Computed values

* ordered Sr0.5Ca0.5Si2 (space group I-4m2), Zr at the Ca position, 1 in 5: OFR2 (remark: doubtful: it includes the strain energy of another functional's geometry) substitutional energy 0.72 eV
* MgPtPd2 intermetallic (space group P4/mmm), Zn at the Pd position, 1 in 16: r2SCAN+rVV10+SOC (remark: doubtful: it includes the strain energy of another functional's geometry) substitutional energy -0.76 eV
* In5Ga2AsSb6 (space group Cm), Al at the Ga position (next to 1 As and 3 Sb), 1 in 6: PET-MAD-S 1.6 (machine-learned potential) substitutional energy -0.11 eV
* MoAl5 (space group C2/c), Si substituting for Mo, 1 in 6: r2SCAN+D3(BJ) substitutional energy 3.64 eV
* scandium tin antimonide Sc8SnSb5 (space group I-4), As at the Sb position (site 1 of 2), 1 in 10: PET-OMAD-S (machine-learned potential) substitutional energy -0.53 eV
* Cd2SPo (space group I-42d), Se at the Po position, 1 in 8: PET-MAD-S 1.6 (machine-learned potential) substitutional energy -0.80 eV
* Ba2LaNbO6 (space group C2/m), Te substituting for Nb, 1 in 4: PBEsol (remark: doubtful) substitutional energy 6.43 eV
* magnesium cadmium zinc telluride Mg2CdZn3Te6 (space group P1), Au at the Mg position (site 2 of 2), 1 in 4: PBEsol substitutional energy 2.19 eV
* LaIrSiN (space group P4/nmm), Sb substituting for Ir, 1 in 8: PET-MAD-S 1.6 (machine-learned potential) substitutional energy 3.63 eV
* YRu2GeP (space group I4mm), Ni at the Ru position, 1 in 10: r²SCAN substitutional energy 0.50 eV
* SiSb4Te7 (space group P-3m1), In at the Si position, 1 in 4: optPBE-vdW substitutional energy -0.88 eV
* niobium tetratelluride (space group C2/c), Hf at the Nb position, 1 in 6: r²SCAN (remark: doubtful: it includes the strain energy of another functional's geometry) substitutional energy -1.21 eV